First-principles data

compound & space group & case & theory & remark & result \\
\hline
CrVCoSi & F-43m & - & r²SCAN-L & - & computed band gap 0.0 eV \\
Nb2AgCl12 & P-1 & - & HSE06+D3(BJ) & - & formation energy -1.2 eV/atom \\
Zr2Sn2PtS10 & P-3m1 & - & r²SCAN+D3(BJ) & without LO-TO splitting & highest zone-center phonon 368 cm-1 \\
NbMn4Pb & F-43m & - & HSE12s & - & magnetic moment 2.4 μB/atom \\
HfTiSi & I4/mmm & - & PBEsol+DMFT & - & largest lasting moment of a d shell in the paramagnet 0.274 μB; largest instantaneous moment of a d shell 1.655 μB; mass enhancement of the quasiparticles 1.232 \\
Cu3Au-type Cu3Pt & - & - & DFT-r2SCAN & doubtful & mean Fermi velocity 5.547 10⁵ m/s \\
CuAgCoBr4 & I-4 & uniaxial ε_[110] = +3%, ε_⊥ = 0 & CHGNet 0.3.0 (machine-learned potential) & - & lowest optical phonon at the zone centre (negative if imaginary) -26.38 cm⁻¹ \\
wurtzite MgSe & P63mc & - & PET-OMat-S (machine-learned potential) & - & mean lattice thermal conductivity at 300 K 18.92 W/(m K); lattice thermal conductivity across the c axis at 300 K 17.97 W/(m K); lattice thermal conductivity along the c axis at 300 K 20.81 W/(m K); mean lattice thermal conductivity at 300 K with a single isotope of each element 20.37 W/(m K) \\
LuAlSi2O7 & C2 & - & AM05 & - & volume 11 Å³/atom \\
AlCoRhNi & Pmmm & - & SevenNet-0 (machine-learned potential) & without LO-TO splitting & highest zone-center phonon 299 cm-1 \\
Y2ZnGeO6 & R-3 & - & LAK & doubtful: it includes the strain energy of another functional's geometry & formation energy -2.8 eV/atom \\
HfPtRhIn & F-43m & - & rSCAN & - & density of states within about 0.2 eV of the Fermi level 0.532 states/eV per atom; mean Fermi velocity 5.548 10⁵ m/s \\
ordered Mg0.5Cd0.25Zn0.25Se & R3m & - & PET-MAD-S 1.6 (machine-learned potential) & - & volume 26 Å³/atom \\
Mn2Fe2Ni & I4mm & uniaxial strain ε = -0.5% along [001] & r²SCAN+rVV10 & - & density of states within about 0.2 eV of the Fermi level 0.586 states/eV per atom; spin polarisation near the Fermi level -52.12 %; largest spin moment on one atom 3.854 μB \\
Lu2NiZn & Fm-3m & - & DFT-HSE06 & - & computed band gap 0.0 eV \\
Ta2NbWSe6 & R3 & - & PET-OMAD-S (machine-learned potential) & doubtful: the cell is unstable against strain in DFT & bulk modulus 122 GPa \\
SnGeAs2 & I-42d & on the lattice of ZnGeAs2 & DFT-PBEsol & - & lowest optical phonon at the zone centre (negative if imaginary) -105.0 cm⁻¹ \\
LiVOsGe & F-43m & - & PBE0 & - & computed band gap 1.6 eV \\
ordered Cd0.6Mg0.4S0.8Te0.2 & R3m & - & DFT-HSE06 & - & computed smallest direct gap 1.440 eV \\
TiAu3 & R-3m & - & DFT-r2SCAN & - & magnetic moment 0.5 μB/atom \\
ScRhGaAl4 & P4/mmm & - & DFT-PBEsol & without LO-TO splitting & highest zone-center phonon 365 cm-1 \\
YCl & R-3m & - & OFR2 & - & volume 28 Å³/atom \\
Y2MoAl3 & R-3m & - & AM05 & - & density of states within about 0.2 eV of the Fermi level 0.772 states/eV per atom \\
Hf3Zr3AuSn & R3 & - & N12 & - & formation energy -0.3 eV/atom \\